| compound | space group | method | result |
|---|---|---|---|
| W3NiB3 | Cmcm | r²SCAN+rVV10 | current spin polarisation (positive for majority spin) 0.0 %; rms electron velocity at the Fermi level 5.00 10⁵ m/s; smallest principal plasma frequency 3.88 eV; bulk resistivity times mean free path, ρ0λ 14.8 10⁻¹⁶ Ω m²; product of bulk resistivity and mean free path along the most favourable axis 13.3 10⁻¹⁶ Ω m²; resistivity–mean free path product along the least favorable axis 16.1 10⁻¹⁶ Ω m² |
| delafossite CuRhO2 | R-3m | HSE06 | calculated smallest direct band-gap energy Eg,dir 3.04 eV; volumetric mass density 7.07 g/cc |